Computed values

[PBEsol] ordered AlP0.4As0.4Sb0.2 [Imm2, No. 44] (remark: doubtful): ε(0) = 11.8
[r2SCAN] YTlSSe [P-6m2], -3.6% uniaxial strain along [0001], other dimensions held: ε(0) = 18.6
[r2SCAN] Ag2SiS3 [Cc, No. 9], under an applied pressure of 8 GPa: ε(0) = 10.1
[PBEsol] ordered Sc0.4In0.2Al0.4N [C2/m, No. 12], (001)-plane biaxial strain: -1%: ε(0) = 36.1
[PBEsol] InGa4AlN6 [P3m1] (remark: doubtful): ε(0) = 10.8
[PBEsol] CsIrSe2 [P63/mmc, No. 194] (remark: doubtful): ε(0) = 13.3
[r²SCAN+D3(BJ)-ATM] SrBi2ZrO6 [R3, No. 146]: ε(0) = 35.7
[r2SCAN] wolframite-type magnesium molybdate, (001)-plane biaxial strain: -2.4%: ε(0) = 15.0; vs experiment: unstrained MgMoO4 (C2/m): static permittivity 7.07 (ceramic, microwave frequency)
[r2SCAN] AlGaNb2O8 [Cm]: ε(0) = 13.7
[r2SCAN] Na2SrSe2 [P-3m1, No. 164]: ε(0) = 8.4
[r2SCAN] brookite titania: ε(0) = 61.5; vs experiment: static permittivity 80 (brookite, natural mineral sample)
[r2SCAN] KBiSe2 [R3m, No. 160], under an applied pressure of 6 GPa: ε(0) = 24.9
[PBEsol] ordered Cd0.5Hg0.5C2N2Se2 [I-4, No. 82]: ε(0) = 5.7
[PBEsol] Y2SeH4 [R-3m, No. 166], using the Y2SH4 cell parameters (remark: doubtful): ε(0) = 16.2
[r2SCAN] ordered Cs0.5Rb2.5AuBr2 [C2/m, No. 12], (001)-plane biaxial strain: -0.5%: ε(0) = 5.2
[PBEsol] Ba2ZrPtO6 [Fm-3m, No. 225]: ε(0) = 20.4
[r2SCAN] FrInO2 [I-42d, No. 122], uniaxially strained by -1% along [100]: ε(0) = 12.5
[PBEsol] RbY2TlSe4 [P-6m2, No. 187]: ε(0) = 15.2
[PBEsol] ordered AlP0.5As0.5 [P3m1, No. 156], uniaxially strained by +3% along [0001]: ε(0) = 11.2
[r2SCAN] Ba3Sr3As2PBr3 [Cm, No. 8]: ε(0) = 12.3
[r2SCAN] ordered Mg0.5Cd0.5S [I-42d, No. 122]: ε(0) = 7.5
[PBEsol] Ba2TlTaO6 [Fm-3m, No. 225]: ε(0) = 57.5
[PBEsol] ordered Ge0.5SiSn0.5PbC2 [P1, No. 1] (remark: doubtful): ε(0) = 20.7
[PBEsol] ordered SrS0.2Se0.8 [I4/mmm, No. 139], under an applied pressure of 1 GPa: ε(0) = 11.3
[r2SCAN] RbMgSb [P4/nmm, No. 129]: ε(0) = 10.8
[r²SCAN+D3(BJ)] K3H2F [Immm, No. 71], under an applied pressure of 3 GPa: ε(0) = 5.2
[PBEsol] NaPS2 [Cc, No. 9]: ε(0) = 7.7
[PBEsol] Ba2Bi2O2Se3 [C2/m, No. 12]: ε(0) = 35.8
[r2SCAN] Ag2SrGeCl6 [R3]: ε(0) = 16.5
[PBEsol] SrSnP2O8 [P-3, No. 147]: ε(0) = 17.4
[PBEsol] K2CdSnS4 [I-4, No. 82], under an applied pressure of 1 GPa: ε(0) = 11.6
[PBEsol] Mg2Cd3ZnSe6 [C222] (remark: doubtful): ε(0) = 9.5